Calculated properties

At the r²SCAN+rVV10 level, a shorted capacitor of polar (Pca21) Hf0.5Zr0.5O2 (001) between Ta-ended TaN(111) electrodes (8 cation planes thick, ordered alloy, rock-salt TaN strained to fit the film, abrupt single-domain model, polarization counted from cubic fluorite, with 1 O added for each outermost cation at its top interface, polarized toward the top interface, planes counted from the interface that the polarization points away from) (remark: not checked against measurements; an electrode reconstructed) shows a density of states at the Fermi level in cation plane 7 of 0.021 per eV per cation and a density of states at the Fermi level in cation plane 8 of 0.069 per eV per cation.

According to r2SCAN, an ordered alloy with Bi on 1 of 8 As sites in GaAs (gallium(III) arsenide) [F-43m, cubic] (neutral Ga8As7Bi cell of symmetry F-43m, in tension along [111], other stresses relaxed) has a volume change (at 15% tensile strain) of 11.7 %, a volume change (at 16.2% tensile strain) of 12.9 % and a volume change (at 17.5% tensile strain) of 14.1 %.

According to LAK ΔSCF on r²SCAN geometries, a hydroxyl's O at an O vacancy holding two H (charge +2) in In-Zn-O in the amorphous phase (In:Zn at. ratio 1:2) (remark: a learned potential made the glass) has a scatter (1σ) of the core-level O 1s binding-energy shift (over 7 sites) of 0.39 eV.

At the HSE06 on r²SCAN geometries level, a Ga atom (bonded to 4 O; 2.62 Å from the defect) at interstitial H (charge +1; as a hydroxyl; nearest metals Ga at 2.5 Å, Ga at 2.6 Å, Ga at 2.6 Å, Zn at 2.7 Å and In at 2.8 Å) in non-crystalline In–Ga–Zn oxide with [In]:[Ga]:[Zn] = 2:3:1 (remark: such values missed their lab check; a learned potential made the glass) shows a quadrupole coupling C_Q of ⁷¹Ga of -14.3 MHz.

At the PW6B95-D3(BJ)//ωB97X-D3(BJ) level, gas-phase CH3CH2I activation by IrCl3 through oxidative addition to yield Ir(C2H5)Cl3I (remark: the same calculation in ωB97M-V missed its lab check on transition metals' reaction enthalpies; strong spin-orbit coupling is left out; the path may end in a higher isomer of the product) shows a reaction enthalpy at 298 K of -90.1 kJ/mol.

According to HSE06-D3(BJ)//r²SCAN+rVV10 with a ωB97M-V cluster correction, the etch step (*O)2SiF2 + CF3(g) → (*O)SiF2(CF3) + *O• (CF3• breaking the Si-O back bond, from the Si side; once the site has reacted with 1 HF) on α-cristobalite SiO2(101) slab terminated with F at an areal density of 4.9 nm⁻² (1.63 nm² cell) (remark: r2SCAN+rVV10 missed its lab check on barriers; a lower path may exist; its electronic state is in doubt; semilocal DFT tends to lower or remove radicals' barriers) has an activation barrier (from the adsorbed state) of 2.75 eV, a transition-state energy (relative to the separated reactants) of 2.60 eV, a reverse barrier of 0.41 eV and an overall barrier (largest rise from any state to a later one) of 2.75 eV.

According to HISS, the Co_Y defect in bixbyite yttrium(III) oxide (on the Y site with 6 O neighbours at a mean 2.28 Å, net spin 3 μB at charge +1 and 4 μB at charge 0, in a metastable form at charge +1) (remark: the same atoms are lower as another defect; this method missed its lab check) has a transition level above valence band (+1/0) of 0.85 eV and a transition level below conduction band (+1/0) of 5.58 eV.

According to PBEsol on HSE06 geometries, the H_i–C_B center in c-boron nitride (charge +1, spin 1/2, about C3v symmetry, nucleus: H with 1 N at 1.04 Å and 1 C at 1.27 Å, part of the defect, 1.27 Å from the atom with the most spin) has an isotropic ¹H hyperfine coupling a of -33.5 MHz, an axial ¹H hyperfine coupling b (A∥ = a + 2b) of 64.8 MHz and a net spin on the atom (in its Voronoi cell) of 0.110 electrons.

According to r²SCAN+rVV10, a Cl atom (in Cl2HSi; bonded to Si; Cl-Si 2.11 Å) of reacted SiHCl3 (split into Cl2HSi (on O) and Cl (on In)) on clean bixbyite In2O3(111) surface (coverage 0.56 per nm²) (remark: other products may be lower) has a height above the adsorbate-free surface's top heavy atom of 1.6 Å.

At the HSE06 on r²SCAN geometries level, an O atom (bonded to 1 In and 2 Ga; 3.19 Å from the defect) at an O vacancy (charge +2; the missing O was bonded to 2 In and 1 Ga; nearest metals Ga at 2.0 Å, In at 2.4 Å, In at 2.4 Å, Zn at 3.1 Å and Ga at 3.3 Å) in non-crystalline In–Ga–Zn oxide with [In]:[Ga]:[Zn] = 2:1:2 (remark: such values missed their lab check; a learned potential made the glass) shows a quadrupole coupling C_Q of ¹⁷O of 5.26 MHz.

At the G0W0@ωB97X-D3(BJ)//ωB97X-D3(BJ) level, gaseous Ni(EtCp)(OH) (name: (ethylcyclopentadienyl)(hydroxo)nickel) (remark: not checked against measurements) shows a binding energy of occupied level 37 (counted from the highest, with levels of like energy grouped) of 28.9 eV.

According to r²SCAN + one-dimensional multiphonon theory with HSE06 coupling, the Mg_Si–C_Si center in 4H-silicon carbide (on the hexagonal site of Si and the quasi-cubic site of Si, net spin 3 μB at charge +1 and 2 μB at charge 0) (remark: the spin is unsure; such values missed their lab check badly, and real capture can be far faster) has a direct multiphonon capture cross-section at 300 K (hole capture at charge 0) of 5.8e-16 cm².

According to r²SCAN+rVV10//rev-vdW-DF2, Rh(acac)3 adsorbed on Rh(211) precovered with 0.6 CH3 per nm² (1.78 nm² cell, acac: acetylacetonate) (remark: the same calculation in rev-vdW-DF2 missed its lab check on clean surfaces; the slab's lower magnetic state isn't used) has an adsorption energy (negative if bound) of -3.48 eV and a change in adsorption energy from the clean surface (positive if weaker) of 0.00 eV.

According to HSE06-D3(BJ) on r²SCAN+rVV10 geometries, one N atom on free-standing monolayer h-BN with a four-atom hole (one N and its three neighbours) whose 6 rim atoms are replaced by O (remark: r2SCAN+rVV10 missed the one such barrier measured; changing places with one of the sheet's atoms may be far easier; partly strain, at r2SCAN+rVV10's lattice constant) has an energy relative to the free atom (at the transition state for passing through) of 0.47 eV, an energy relative to ½ N2 (at the transition state for passing through) of 5.34 eV and an energy relative to an adatom on the pristine sheet (at the transition state for passing through) of 0.67 eV.

At the DD-r²SCAN level, the Ti_Si–C_Si center in β-silicon nitride [P6_3/m, hexagonal] (net spin 1 μB at charge -1 and 0 μB at charge -2, in a metastable form at charge -2) (remark: it has rearranged away from the named sites; a lower electronic state was found; one vibration describes it poorly; from an extrapolated curve; such barriers missed their lab check, and real ones can be far lower) shows a classical capture barrier from the configuration-coordinate curves (electron capture at charge -1) of 0.01 eV.

According to r2SCAN, an O atom (bonded to 3 Ga and 1 Zn; 2.90 Å from the defect) at an O vacancy holding two H (charge +2; as one H on metal and a hydroxyl; the missing O was bonded to 3 Ga; nearest metals Ga at 1.8 Å, Ga at 1.8 Å, Ga at 2.5 Å, Ga at 3.3 Å and Ga at 3.4 Å) in Ga-Zn-O in the amorphous phase (Ga:Zn at. ratio 5:1) (remark: such values missed their lab check; a learned potential made the glass) has a quadrupole coupling C_Q of ¹⁷O of -3.22 MHz and a field-gradient asymmetry η of 0.51.

At the LAK on r²SCAN geometries level, an O atom (bonded to 3 In and 1 Ga; to 3 In without the defect; 3.03 Å from the defect) at an O vacancy holding one H (charge +1; as H on metal; the missing O was bonded to 3 In and 1 Ga; nearest metals In at 2.5 Å, In at 2.5 Å, In at 2.7 Å, Ga at 2.7 Å and In at 3.0 Å) in amorphous In-Ga oxide (In:Ga = 1:1) (remark: such values missed their lab check; a learned potential made the glass; includes a lasting rearrangement of the glass) shows a quadrupole coupling C_Q of ¹⁷O of 2.99 MHz.

At the RPBE//rev-vdW-DF2 level, the elementary step SiH2Cl2* → SiHCl2* + H* on RuSi(110) (CsCl structure, Ru/Si termination) precovered with 7.2 Cl nm⁻² (0.97 nm² cell) (remark: the layer rearranges into a higher form than its reference, and a lower one may exist; the surface itself rearranges; the reactant is unbound in this method, so this means little) shows an activation barrier from the adsorbed reactant of 0.20 eV.

According to TASK, interstitial O near the interface of SiO2 on Si(001) under 1.5% biaxial tension (5.1 Å into the amorphous SiO2 from interface 2, bonded to 1 O + 1 Si at charge 0, bonded to 2 Si at charge -2) (remark: one site in one model; one charge is only metastable; the defect moves or rebonds away from this site; its depth differs with its charge; the same calculation in HSE06 missed its lab check) has a transition level above valence band of Si (0/-1) of -0.27 eV.

At the PBEsol level, antisite disorder in Ni3Si [Pm-3m] (long-range order parameter 0.74, where 1 is ordered and 0 random, begun with parallel moments) shows a density of 8.11 g/cm³ and a volume change from the perfect crystal with as many sites (uncertain by 0.5 points or more) of 1.0 %.

According to optB88-vdW on rev-vdW-DF2 geometries, an ordered monolayer of the carboxylic acid C12H24O3 (R-COOH → RCOO* + ½ H2, R = 11-hydroxyundecyl) on pristine RuAl(110) (3.19 molecules per nm², 2 per cell) (remark: not checked against measurements; r2SCAN+rVV10's magnetism here may be an artefact) has a reaction energy per molecule (from the uncoated surface and the gas, negative if favourable) of -2.64 eV.

According to HSE06//r²SCAN+rVV10, a single Pd adatom on monolayer 1T-HfS2 (remark: the same calculation in r2SCAN+rVV10 missed its lab check on barriers) has a hopping diffusion barrier in the easiest direction of 0.591 eV.

At the r2SCAN level, an O atom (bonded to 1 Ga and 2 Zn; 3.97 Å from the defect) at an O vacancy holding one H (charge -1; as H on metal; the missing O was bonded to 1 In, 1 Ga and 1 Zn; nearest metals Ga at 1.6 Å, Zn at 1.7 Å, In at 2.5 Å, Zn at 3.2 Å and Ga at 3.2 Å) in amorphous In-Ga-Zn oxide (In:Ga:Zn = 1:2:1) (remark: not checked against measurements; a learned potential made the glass; metals trap two of the electrons, and in HSE06 such forms are almost never as stable as charge +1; without the cell's charged background, about 0.2 eV higher per unit of positive charge; with the core hole its sign may differ) shows an initial-state O 1s binding-energy shift (relative to its element's mean in the defect-free film) of -0.59 eV and an initial-state O 1s binding-energy shift (relative to the same atom without the defect) of -0.10 eV.

At the HSE06 on r²SCAN geometries level, an O atom (bonded to 1 Ga and 3 Zn; to 1 Ga and 2 Zn without the defect; 2.77 Å from the defect) at an O vacancy with one H 4.1 Å away (charge -1; as H on metal; the missing O was bonded to 2 Ga and 1 Zn; the metals nearest to the vacant site are Zn at 1.3 Å, Ga at 1.4 Å, Ga at 2.5 Å, Ga at 3.3 Å and Ga at 3.7 Å) in Ga-Zn-O in the amorphous phase (Ga:Zn at. ratio 2:1) (remark: such values missed their lab check; a learned potential made the glass; metals trap two of the electrons; includes a lasting rearrangement of the glass) shows a quadrupole coupling C_Q of ¹⁷O of 4.09 MHz.